With PBEsol (partly with r²SCAN force constants) + T-matrix and Boltzmann transport, we obtain for Zn on Si's site in 4H-SiC (P63mc) (4H polytype, hexagonal (h) Si site, charge -2, no free-carrier scattering, averaged over directions) (remark: the same calculation in r2SCAN missed its lab check on dopants that give free carriers; the defect's scattering is probably a little low; from a small supercell, whose images affect the defect strongly) a κ_lat(300 K) at a defect concentration of 1×10¹⁷ cm⁻³ of 423 W m⁻¹ K⁻¹, a 300 K lattice thermal conductivity at a defect density of 1E18 cm-3 of 404 W m⁻¹ K⁻¹, a lattice thermal conductivity κl (300 K, 1e19 defects/cm³) of 329 W m⁻¹ K⁻¹, a phonon thermal conductivity at room temperature and a defect density of 1 × 10²⁰ cm⁻³ of 192 W m⁻¹ K⁻¹ and a lattice thermal conductivity κL (300 K, 1e21 defects/cm³) of 85.7 W m⁻¹ K⁻¹.